With HSE06 (relaxed in HSE06), we obtain for oxygen vacancy in amorphous mixed In–Zn oxide, metal ratio In:Zn = 1:1 (N = 162 atoms, sample 6, E_F − E_CBM = 0, with respect to ½O2) (remark: a learned potential made the glass; not checked against measurements) a defect formation energy at the lowest-energy site, q = +2 of 1.97 eV and a defect formation energy at the lowest-energy site, q = 0 of 2.31 eV.

With HISS, we obtain for interstitial H in amorphous In-Ga-Zn oxide (In:Ga:Zn = 1:3:2) (168-atom sample no. 1, Fermi level at the conduction band minimum, against ½H2) (remark: a learned potential made the glass; not checked against measurements; includes a lasting rearrangement of the glass) a minimum E_form over sites (q = -1, hydroxyl next to 2 trapped electrons) of -0.37 eV.

Calculations on vacant O site in amorphous In–Ga–Zn oxide (In:Ga:Zn = 1:1:4) (N = 156 atoms, sample 5, E_F − E_CBM = 0, with respect to ½O2) with HSE06 (relaxed in HSE06) (remark: a learned potential made the glass; not checked against measurements) yield a defect formation energy at the lowest-energy site, q = 0 of 2.49 eV.

With HSE06 (relaxed in HSE06), we obtain for vacant O site in amorphous In–Ga–Zn oxide (In:Ga:Zn = 4:1:1) (N = 174 atoms, sample 5, E_F − E_CBM = 0, with respect to ½O2) (remark: a learned potential made the glass; not checked against measurements) a defect formation energy at the lowest-energy site, q = 0 of 2.59 eV.

Calculations on interstitial hydrogen in amorphous indium zinc oxide (In:Zn = 5:1) (N = 174 atoms, sample 4, E_F − E_CBM = 0, with respect to ½H2) with DFT (r2SCAN) (remark: a learned potential made the glass; not checked against measurements) yield a defect formation energy at the lowest-energy site, q = +1 of -1.81 eV and a defect formation energy at the lowest-energy site (q = -1, only the hydride counted for q = -1) of 1.21 eV.

With DFT (r2SCAN), we obtain for vacant O site in amorphous In–Ga–Zn oxide (In:Ga:Zn = 2:3:1) (N = 174 atoms, sample 7, E_F − E_CBM = 0, with respect to ½O2) (remark: a learned potential made the glass; not checked against measurements) a defect formation energy at the lowest-energy site, q = +2 of 1.87 eV and a defect formation energy at the lowest-energy site, q = 0 of 2.79 eV.

With DFT (r2SCAN), we obtain for interstitial hydrogen in amorphous gallium zinc oxide (Ga:Zn = 1:1) (N = 162 atoms, sample 2, E_F − E_CBM = 0, with respect to ½H2) (remark: a learned potential made the glass; not checked against measurements; includes a lasting rearrangement of the glass) a minimum E_form over sites (q = -1, hydroxyl next to 2 trapped electrons) of -0.13 eV.

With HSE06 (relaxed in HSE06), we obtain for oxygen vacancy in amorphous mixed Ga–Zn oxide, metal ratio Ga:Zn = 1:5 (N = 150 atoms, sample 1, E_F − E_CBM = 0, with respect to ½O2) (remark: a learned potential made the glass; not checked against measurements; corrected for the glass's own relaxation) a defect formation energy at the lowest-energy site, q = +2 of 2.80 eV.

With DFT (r2SCAN), we obtain for interstitial H in amorphous InGaZnO4 of low density (5.24 g/cm³) (168-atom sample no. 2, Fermi level at the conduction band minimum, against ½H2) (remark: a learned potential made the glass; not checked against measurements; the trap may ionise in a larger cell) a minimum E_form over sites (q = -1, hydroxyl next to 2 trapped electrons) of 0.26 eV.

With hybrid DFT (HSE06), we obtain for amorphous indium gallium zinc oxide (In:Ga:Zn = 4:2:3 in atomic ratio) with interstitial hydrogen (N = 168 atoms, sample 3, E_F − E_CBM = 0, with respect to ½H2) (remark: a learned potential made the glass; not checked against measurements; includes a lasting rearrangement of the glass) a minimum E_form over sites (q = -1, hydroxyl next to 2 trapped electrons) of -0.68 eV.

Calculations on O-vacancy defect in amorphous Ga2O3 (N = 180 atoms, sample 6, E_F − E_CBM = 0, with respect to ½O2) with hybrid DFT (HSE06) (remark: a learned potential made the glass; not checked against measurements; corrected for the glass's own relaxation) yield a defect formation energy at the lowest-energy site, q = +2 of 3.48 eV.

With DFT (r2SCAN), we obtain for an O vacancy in amorphous In-Zn oxide (In:Zn = 1:3) (153-atom sample no. 4, Fermi level at the conduction band minimum, against ½O2) (remark: a learned potential made the glass; not checked against measurements) a defect formation energy at the lowest-energy site, q = +2 of 1.80 eV and a defect formation energy at the lowest-energy site, q = 0 of 2.79 eV.